Simulation summary

AgInSe₂ (103) grown on WS₂ (0001)
functional: r²SCAN+rVV10 with HSE06 band edges
valence offset (film less substrate): -0.226 eV
conduction offset (film less substrate): -0.848 eV

TiRu [P-6m2], no spin
functional: DFT (r2SCAN)
calculated band gap: 0.00 eV
experiment: TiRu (B2, Pm-3m): band gap 0 eV (a metal, no gap)

Fe₈Co₂Ga(310) slab [C2/m]
functional: DFT (r2SCAN)
surface energy: 2.52 J/m²

Fm-3m TiN(100) on I4/mmm Nd2O2Te(103)
functional: r²SCAN+rVV10
shortest distance across: 2.03 Å
interface dipole: -0.0497 eV

ilmenite-type CaSnO₃ (0001) on a TeO₃ (0001) substrate
functional: r²SCAN+rVV10
interface dipole: -2.62 eV

β-(AlₓGa₁₋ₓ)₂O₃ (x = 0.625)/β-Ga₂O₃ interface, (010) orientation, at the in-plane lattice constant of β-Al₀.₅Ga₁.₅O₃
functional: a dielectric-dependent hybrid + spin-orbit coupling
electron barrier from the first layer into the second: -1.33 eV
calculated first layer's gap: 6.53 eV
calculated second layer's gap: 5.16 eV

YSi (001) on a Ru (10-10) substrate
functional: r²SCAN+rVV10
work of separation: 3.65 J/m²
shortest distance across: 2.38 Å
contact potential: -1.61 eV

IrGe (001) on a tetragonal HfO₂ (001) substrate
functional: r²SCAN+rVV10
shortest distance across: 1.88 Å
interface dipole: 0.0611 eV

Ti₄ZnGa₃ [Fmmm]
functional: DFT (r2SCAN)
shear modulus: 69 GPa
Young's modulus: 176 GPa

BP (100) grown on Ca₄Sb₂O (001), lattice match 2
functional: r²SCAN+rVV10 with HSE06 band edges
valence offset (film less substrate): -0.0682 eV
conduction offset (film less substrate): 0.518 eV

NbGe₂–Si (111) interface
functional: r²SCAN with HSE06 band edges
electron barrier: 0.534 eV
hole barrier: 0.585 eV

Be₃Tl on an a-Al₂O₃ substrate
functional: DFT (r2SCAN)
remark: a learned potential made the glass
work function of the parted electrode: 4.01 eV
unrelaxed work of separation: 1.87 J/m²

Fd-3m CoAl2O4(110) on Fd-3m ZnAl2O4(110)
functional: r²SCAN+rVV10 with HSE06 band edges
valence offset (film less substrate): 1.31 eV
conduction offset (film less substrate): 0.357 eV

Mo₃Ge (110) on an Al (100) substrate, lattice match 4
functional: r²SCAN+rVV10
work of separation: 4.66 J/m²
shortest distance across: 2.49 Å
contact potential: -0.403 eV

Nb₂B₃ (010) on a RuSi (110) substrate
functional: r²SCAN+rVV10
shortest distance across: 2.35 Å
interface dipole: -1.15 eV

InS (100) grown on YScO₃ (100)
functional: r²SCAN+rVV10 with HSE06 band edges
valence offset (film less substrate): 1.07 eV
conduction offset (film less substrate): -3.35 eV

Li (100) on a Ta₂Se (001) substrate
functional: r²SCAN+rVV10
work of separation: 0.812 J/m²
shortest distance across: 2.51 Å
contact potential: -0.654 eV

LaSi–GaP (110) interface
functional: DFT (r2SCAN)
interface energy: 0.0177 J/m²

Mo–GaSb (001) interface
functional: r²SCAN with HSE06 band edges
remark: this method failed a lab check: a barrier's change between two contacts on one III–V crystal; this method failed a lab check: a barrier's change between two nitrides or other such compounds on Si or Ge
electron barrier: 0.450 eV
hole barrier: 0.0870 eV

Pb₃O₄ (100) grown on MgMoO₄ (010)
functional: r²SCAN+rVV10 with HSE06 band edges
valence offset (film less substrate): 1.36 eV
conduction offset (film less substrate): -2.02 eV

Pnnm PtGe2(010) on Fm-3m MgO(100)
functional: r²SCAN+rVV10 with HSE06 band edges
remark: this method failed a lab check: a barrier's change between two metals on one substrate
electron barrier: 2.61 eV
hole barrier: 4.08 eV

CaS (100) grown on TaON (111)
functional: r²SCAN+rVV10 with HSE06 band edges
valence offset (film less substrate): 1.43 eV
conduction offset (film less substrate): 1.74 eV

TaVO₅ (100) on a MnS (100) substrate
functional: r²SCAN+rVV10
work of separation: 0.320 J/m²
shortest distance across: 2.09 Å
interface dipole: 0.937 eV

Pbca HfO2(010) on P-3m1 Ge2Sb2Te5(0001)
functional: r²SCAN+rVV10 with HSE06 band edges
valence offset (film less substrate): -3.45 eV
conduction offset (film less substrate): 2.23 eV

TiPtGe (110) grown on InP (110)
functional: r²SCAN+rVV10 with HSE06 band edges
valence offset (film less substrate): 0.924 eV
conduction offset (film less substrate): 1.05 eV

P63mc GaN(10-10) on P63mc ZnO(10-10)
functional: r²SCAN+rVV10
work of separation: 3.27 J/m²
shortest distance across: 1.92 Å
interface dipole: 0.168 eV

I4/mmm In(101) on R-3m CuFeO2(01-12)
functional: r²SCAN+rVV10
shortest distance across: 2.25 Å
interface dipole: -0.755 eV

MnPt (101) on a La₄Ti₃O₁₂ (01-12) substrate, lattice match 2
functional: r²SCAN+rVV10
remark: this method failed a lab check: work of separation
work of separation: 1.28 J/m²

InₓGa₁₋ₓAs (x = 0.0625)/Al₀.₅₆₂₅Ga₀.₄₃₇₅As₀.₉₃₇₅Sb₀.₀₆₂₅ interface, (001) orientation, at the in-plane lattice constant of GaAs
functional: HSE06 + spin-orbit coupling
electron barrier from the first layer into the second: 0.386 eV
hole barrier from the first layer into the second: 0.206 eV
calculated first layer's gap: 1.19 eV
calculated second layer's gap: 1.78 eV

Ti₂O₃ (01-12) on a Gd₃NbO₇ (010) substrate
functional: r²SCAN+rVV10 with HSE06 band edges
remark: this method failed a lab check: a barrier's change between two metals on one substrate; 4f levels left out
electron barrier: 0.678 eV
hole barrier: 3.58 eV

P42/mnm MgF2(110) on I41/amd HfSiO4(100)
functional: r²SCAN+rVV10
work of separation: 0.749 J/m²
shortest distance across: 2.12 Å
interface dipole: 0.771 eV

TiSe₂ (0001) on an AlN (10-10) substrate, lattice match 3
functional: r²SCAN+rVV10
shortest distance across: 2.55 Å
interface dipole: 0.276 eV